Simulation summary

We ran DFT (r2SCAN) on an O atom (bonded to 2 In and 1 Zn at 1.90 to 2.09 Å) in low-density non-crystalline InGaZnO4 (mass density 5.24 g/cm³) (melt-quench model no. 3, without defects) (remark: such values missed their lab check; a learned potential made the glass) and found that its C_Q(¹⁷O) is 3.91 MHz and its asymmetry parameter of the nuclear quadrupole interaction is 0.20.
We ran RPBE//rev-vdW-DF2 on the SiClN(C(CH3)(NCH3))(CH3) adsorbate on Si-terminated CoSi2(111) (remark: the same calculation in rev-vdW-DF2 missed its lab check) and found that its E_form relative to CH4, NH3, SiH4, HCl and H2 gases is 3.81 eV.
We ran r²SCAN+rVV10 on the reaction O-H* + MoOCl4 → O-MoOCl3* + HCl on amorphous Ta2O5 with 4.7 OH per nm² (1.27 nm² cell) (remark: one patch of a glass that a learned potential made; other bonds change too; the slab has a lower form) and found that its d(Mo–O) of the new bond in the product is 1.77 Å.
We ran HSE06 on r²SCAN+rVV10 geometries on antipolar orthorhombic (Pbca) ZrO2 with Y on 12.5% of the cation sites and compensating vacancies on 3.12% of the O sites (stress-free, one quasi-random Zr28Y4O62 cell) (remark: not checked against measurements; a more distorted form of the stress-free polar phase is lower) and found that its ΔE vs. Pca2_1 is -13.3 meV per formula unit.
When wurtzite AlN with 8.33% Zn and 8.33% Zr on the cation sublattice (single-domain (0001) epitaxial film, +3% biaxial strain, alloy modeled by one Al40Zn4Zr4N48 SQS) is calculated with DFT-PBEsol (remark: not checked against measurements), the piezoelectric coefficient e33 is 2.72 C/m2, the piezoelectric coefficient e31 is -0.52 C/m2, the piezoelectric coefficient e15 is -0.15 C/m2 and the e31,f is -1.95 C/m2.
When an interstitial C atom (C_{i}) in β-Ga2O3 [C2/m, #12] (total magnetic moment 0 μB for q = 0 and 1 μB for q = -1, metastable configuration at q = 0) is calculated with hybrid DFT (HSE06) (remark: a lower electronic state was found; one vibration describes it poorly; such barriers missed their lab check, and real ones can be far lower), the electron capture barrier Eb (classical, CCD, initial charge state q = 0) is 1.92 eV.
We ran B3LYP-D4/C-PCM on the first transition state for cleavage of the Si-N bond in the silicon nitride cluster model Si(NH2)3-NHSiF3 by aqueous OH⁻ (3 further explicit waters, etchant at 1 mol/L, associative path; at this point: Si-O forms and H transfer) and found that its interatomic distance r(Si-N) for the bond to the departing group is 1.802 Å, its magnitude of the imaginary frequency ν‡ is 168 cm^-1, its d(Si–O) of the forming bond is 2.287 Å and its attack angle relative to the bond to the leaving group is 179 °.
When a Ga atom (bonded to 5 O; 3.69 Å from the defect) at an O vacancy (charge +2; the missing O was bonded to 2 In and 2 Zn; nearest metals In at 2.0 Å, Zn at 2.4 Å, In at 2.7 Å, Zn at 2.8 Å and In at 3.4 Å) in amorphous indium gallium zinc oxide with an atomic ratio of In:Ga:Zn = 4:1:1 is calculated with HSE06 on r²SCAN geometries (remark: such values missed their lab check; a learned potential made the glass; includes a lasting rearrangement of the glass), the ⁷¹Ga QCC (C_Q) is 19.7 MHz.
We ran PBEsol (partly with r²SCAN force constants) + T-matrix and Boltzmann transport on substitutional Pt on the Si site (Pt_{Si}) in β-Si3N4 (charge state -4, off-center Pt, free-carrier scattering neglected, defect concentration 1×10²⁰ cm⁻³) (remark: the same calculation in r2SCAN missed its lab check on dopants that give free carriers; the defect's scattering is probably a little low; this method makes the pure crystal's conductivity far too high) and found that its average inverse relaxation time for phonon-defect scattering at 2 THz is 96 ns⁻¹, its average inverse relaxation time for phonon-defect scattering at 3 THz is 350 ns⁻¹, its average inverse relaxation time for phonon-defect scattering at 4 THz is 310 ns⁻¹, its average inverse relaxation time for phonon-defect scattering at 6 THz is 200 ns⁻¹, its average inverse relaxation time for phonon-defect scattering at 8 THz is 240 ns⁻¹ and its average inverse relaxation time for phonon-defect scattering at 12 THz is 240 ns⁻¹.
When a Ga atom (bonded to 4 O and 1 H; to 5 O without the defect; 2.16 Å from the defect) at interstitial H (charge -1; as H on metal; nearest metals In at 1.8 Å, Ga at 2.2 Å, Zn at 2.3 Å, In at 3.1 Å and In at 3.3 Å) in amorphous indium gallium zinc oxide with an atomic ratio of In:Ga:Zn = 3:1:2 is calculated with LAK on r²SCAN geometries (remark: such values missed their lab check; a learned potential made the glass; usually not the lowest form at this charge), the ⁷¹Ga QCC (C_Q) is 19.9 MHz.
When the reaction HfCp2Cl2 → Hf(C5H5)Cl2* + C5H5* (with further changes of bonds; HfCp2Cl2 = dichlorobis(cyclopentadienyl)hafnium) on bare C54 TiSi2(001) surface (1.57 nm² slab cell, gas phase at 10 Pa) is calculated with transition-state theory on optB88-vdW//r²SCAN+rVV10 (remark: r2SCAN+rVV10 missed its lab check on sticking probabilities; a higher saddle may lie on the way; other bonds change too; the adsorbed molecule has a nearly broken bond; the saddle may be that of another motion; the slab has a lower form), the lg(r_net / s⁻¹) per site, competing pathways excluded, T = 150 °C is 4.1, the lg(r_net / s⁻¹) per site, competing pathways excluded, T = 250 °C is 4.1, the lg(r_net / s⁻¹) per site, competing pathways excluded, T = 350 °C is 3.9 and the lg(r_net / s⁻¹) per site, competing pathways excluded, T = 450 °C is 3.7.
We ran transition-state theory on optB88-vdW//r²SCAN+rVV10 on the reaction O-H* + HfCp(OMe)3 → O-Hf(OMe)3* + CpH (HfCp(OMe)3 = (cyclopentadienyl)trimethoxohafnium) on a-TiO2 with a surface OH coverage of 4.1 per nm² (1.46 nm² slab cell, gas phase at 10 Pa) (remark: r2SCAN+rVV10 missed its lab check on sticking probabilities; a higher saddle may lie on the way; one patch of a glass that a learned potential made; with estimated vibrations) and found that its lg(k/s⁻¹) for the reaction starting from the adsorbed state, 250 °C is 5.6.